Cd5Se2Te3 (Cm), substitutional silver impurity at the cadmium site (AgCd) (site 3 of 5), substitution level 1/15
functional: DFT-r2SCAN
remark: doubtful: the moment doesn't fit the electron count, so bands are partly filled on this k-mesh
net spin magnetic moment per cell: 0.556 Bohr magnetons
largest local spin magnetic moment μ_spin: 0.071 Bohr magnetons

Cd2SSe (P63mc)
functional: DFT-r2SCAN
E_f: -0.77 eV atom⁻¹